DFT results

Task: estimate the rev-vdW-DF2 result for SnSSe(S-Sn-Se)/SnS₂ in AbC CbA stacking, SnSSe on top and its atoms listed from the bottom (site order bottom to top, uppercase = anion, coherently strained layers) (remark: not checked against measurements; sensitive to the choice of valence shells).
Answer: energy difference relative to the AbC AcB stacking configuration 85.40 meV per unit cell and spacing of the atomic planes bounding the van der Waals gap 3.707 Å

Task: estimate the r2SCAN+rVV10 result for ZrSSe(Se-Zr-S)/SnS₂ in AbC CbA stacking, ZrSSe on top and its atoms listed from the bottom (site order bottom to top, uppercase = anion, coherently strained layers) (remark: not checked against measurements).
Answer: energy difference relative to the AbC AcB stacking configuration 66.55 meV per unit cell, spacing of the atomic planes bounding the van der Waals gap 3.729 Å and change in electrostatic potential from the bottom vacuum to the top vacuum -37.0 mV

Task: estimate the r2SCAN+rVV10 result for an antiparallel bilayer of CdI2-type CaBr2 midway between AbC AcB and AbC BaC stacking (stacking notation starts at the bottom, capitals mark anions) (remark: not checked against measurements).
Answer: energy difference relative to the AbC AcB stacking configuration 15.03 meV per unit cell and spacing of the atomic planes bounding the van der Waals gap 3.306 Å

Task: estimate the r2SCAN+rVV10 result for an antiparallel bilayer of CdI2-type ZnBr2 on ZrSe2 with its upper layer shifted 5/12 of the cell's long diagonal from AbC CbA stacking (in-plane positions lettered from the bottom up, anions as capitals, layers strained to match, AbC AcB corresponds to 1/3) (remark: not checked against measurements).
Answer: energy difference relative to the AbC AcB stacking configuration 8.71 meV per unit cell, spacing of the atomic planes bounding the van der Waals gap 3.265 Å and change in electrostatic potential from the bottom vacuum to the top vacuum 110.9 mV

Q: What does optB86b-vdW give for a bilayer of HfSSe (S-Hf-Se from the bottom) on ZrS2 midway between AbC AcB and AbC BaC stacking (sites lettered from the bottom, anions in capitals, strained to a common lattice) (remark: not checked against measurements; sensitive to the choice of valence shells)?
A: The energy difference relative to the AbC AcB stacking configuration is 12.46 meV per unit cell and the spacing of the atomic planes bounding the van der Waals gap is 3.094 Å.

Task: estimate the r2SCAN+rVV10 result for an antiparallel bilayer of MgCl₂ on SnS₂ halfway between AbC AcB and AbC BaC stacking (site order bottom to top, uppercase = anion, coherently strained layers) (remark: not checked against measurements).
Answer: energy difference relative to the AbC AcB stacking configuration 11.30 meV per unit cell, spacing of the atomic planes bounding the van der Waals gap 3.251 Å and change in electrostatic potential from the bottom vacuum to the top vacuum 75.1 mV

Task: estimate the HSE06-D3(BJ) on r2SCAN+rVV10 geometries result for a bilayer of HfSSe (S-Hf-Se from the bottom) on HfS2 in AbC CbA stacking (sites lettered from the bottom, anions in capitals, strained to a common lattice) (remark: not checked against measurements; sensitive to the layer spacing, which this method didn't relax).
Answer: energy difference relative to the AbC AcB stacking configuration 97.41 meV per unit cell

Task: estimate the optB86b-vdW result for a ZrSSe (S-Zr-Se from the bottom) on PtSe₂ bilayer with the top layer displaced halfway from the AbC AcB toward the AbC BaC stacking (site order bottom to top, uppercase = anion, coherently strained layers) (remark: not checked against measurements; sensitive to the choice of valence shells).
Answer: energy difference relative to the AbC AcB stacking configuration 5.46 meV per unit cell and spacing of the atomic planes bounding the van der Waals gap 3.102 Å

Q: What does optB86b-vdW give for a SnSSe (Se-Sn-S from the bottom) on HfSe₂ bilayer with the top layer displaced halfway from the AbC AcB toward the AbC BaC stacking (site order bottom to top, uppercase = anion, coherently strained layers) (remark: not checked against measurements; sensitive to the choice of valence shells)?
A: The energy difference relative to the AbC AcB stacking configuration is 21.34 meV per unit cell and the spacing of the atomic planes bounding the van der Waals gap is 3.187 Å.

Q: What does LDA give for an antiparallel bilayer of MgBr₂ on ZrSe₂ with AbC CbA stacking (site order bottom to top, uppercase = anion, coherently strained layers) (remark: not checked against measurements)?
A: The energy difference relative to the AbC AcB stacking configuration is 55.56 meV per unit cell, the spacing of the atomic planes bounding the van der Waals gap is 3.650 Å and the change in electrostatic potential from the bottom vacuum to the top vacuum is 153.1 mV.

Task: estimate the optB86b-vdW result for HfSSe(Se-Hf-S)/HfSe₂ in AbC CbA stacking, HfSSe on top and its atoms listed from the bottom (site order bottom to top, uppercase = anion, coherently strained layers) (remark: not checked against measurements; sensitive to the choice of valence shells).
Answer: energy difference relative to the AbC AcB stacking configuration 69.71 meV per unit cell and spacing of the atomic planes bounding the van der Waals gap 3.634 Å

Task: estimate the LDA result for a PtSSe (S-Pt-Se from the bottom) on PtS₂ bilayer with the top layer displaced halfway from the AbC AcB toward the AbC BaC stacking (site order bottom to top, uppercase = anion, coherently strained layers) (remark: not checked against measurements).
Answer: energy difference relative to the AbC AcB stacking configuration 33.68 meV per unit cell, spacing of the atomic planes bounding the van der Waals gap 2.728 Å and change in electrostatic potential from the bottom vacuum to the top vacuum 652.4 mV

Q: What does LDA give for a PtSSe (Se-Pt-S from the bottom) on HfS₂ bilayer with the top layer displaced halfway from the AbC AcB toward the AbC BaC stacking (site order bottom to top, uppercase = anion, coherently strained layers) (remark: not checked against measurements)?
A: The energy difference relative to the AbC AcB stacking configuration is 24.97 meV per unit cell, the spacing of the atomic planes bounding the van der Waals gap is 3.030 Å and the change in electrostatic potential from the bottom vacuum to the top vacuum is -667.3 mV.

Task: estimate the r2SCAN+rVV10 result for a bilayer of ZrSSe (S-Zr-Se from the bottom) on ZrS₂ in AbC BaC stacking (site order bottom to top, uppercase = anion, coherently strained layers) (remark: not checked against measurements).
Answer: energy difference relative to the AbC AcB stacking configuration -0.81 meV per unit cell, spacing of the atomic planes bounding the van der Waals gap 3.067 Å, change in electrostatic potential from the bottom vacuum to the top vacuum -68.1 mV, wavenumber of the rigid-layer shear mode 15.5 cm^-1, wavenumber of the rigid-layer breathing mode 36.3 cm^-1 and transferred electron density Δn (bottom layer → top layer) 0.31 ×10¹² cm⁻²

Q: What does HSE06-D3(BJ) on r2SCAN+rVV10 geometries give for a vdW heterojunction of 1L MgCl₂ on 1L PtSe₂ with antiparallel AbC-BaC stacking order (site order bottom to top, uppercase = anion, coherently strained layers) (remark: not checked against measurements; sensitive to the layer spacing, which this method didn't relax)?
A: The energy difference relative to the AbC AcB stacking configuration is -0.28 meV per unit cell.